chalcopyrite zinc silicon diarsenide
functional: the Wannier-Mott model (on r2SCAN's masses and permittivity)
remark: by the Wannier-Mott model
theoretical excitonic binding energy entering the optical bandgap: 0.01 eV

MgZnSe2 (P-4m2)
functional: the Wannier-Mott model (on r2SCAN's masses and permittivity)
remark: by the Wannier-Mott model
theoretical excitonic binding energy entering the optical bandgap: 0.06 eV

MgZn3Se4 (I-42m)
functional: the Wannier-Mott model (on r2SCAN's masses and permittivity)
remark: by the Wannier-Mott model
theoretical excitonic binding energy entering the optical bandgap: 0.04 eV

orthorhombic ZnGeN2 (Pna21)
functional: the Wannier-Mott model (on r2SCAN's masses and permittivity)
remark: by the Wannier-Mott model
theoretical excitonic binding energy entering the optical bandgap: 0.06 eV

ScInTe3 (Cmc21)
functional: the Wannier-Mott model (on r2SCAN's masses and permittivity)
remark: by the Wannier-Mott model
theoretical excitonic binding energy entering the optical bandgap: 0.03 eV

PtSnO4 (P2/m)
functional: the Wannier-Mott model (r2SCAN, capped by the Bethe-Salpeter equation)
remark: by the Wannier-Mott model
theoretical excitonic binding energy entering the optical bandgap: 0.24 eV

Mg2SnSe4 (Pnma)
functional: the Wannier-Mott model (on r2SCAN's masses and permittivity)
remark: by the Wannier-Mott model
theoretical excitonic binding energy entering the optical bandgap: 0.06 eV

CdZn4S5 (I-4)
functional: the Wannier-Mott model (on r2SCAN's masses and permittivity)
remark: by the Wannier-Mott model
theoretical excitonic binding energy entering the optical bandgap: 0.06 eV

BaZrTe3 (Pnma)
functional: the Wannier-Mott model (on r2SCAN's masses and permittivity)
remark: by the Wannier-Mott model
theoretical excitonic binding energy entering the optical bandgap: 0.02 eV

Li2CdGeS4 (Pmn21)
functional: the Wannier-Mott model (on r2SCAN's masses and permittivity)
remark: by the Wannier-Mott model
theoretical excitonic binding energy entering the optical bandgap: 0.15 eV

perite PbBiO2Cl
functional: the Wannier-Mott model (on r2SCAN's masses and permittivity)
remark: by the Wannier-Mott model
theoretical excitonic binding energy entering the optical bandgap: 0.15 eV

cubic BZO
functional: G0W0 with the Bethe-Salpeter equation (from r2SCAN)
theoretical excitonic binding energy entering the optical bandgap: 0.33 eV

MgGa2GeN4 (Pmn21)
functional: the Wannier-Mott model (on r2SCAN's masses and permittivity)
remark: by the Wannier-Mott model
theoretical excitonic binding energy entering the optical bandgap: 0.08 eV

MgAl2GeN4 (I-42m)
functional: the Wannier-Mott model (on r2SCAN's masses and permittivity)
remark: by the Wannier-Mott model
theoretical excitonic binding energy entering the optical bandgap: 0.15 eV

MgZn2S3 (Cmc21)
functional: the Wannier-Mott model (on r2SCAN's masses and permittivity)
remark: by the Wannier-Mott model
theoretical excitonic binding energy entering the optical bandgap: 0.10 eV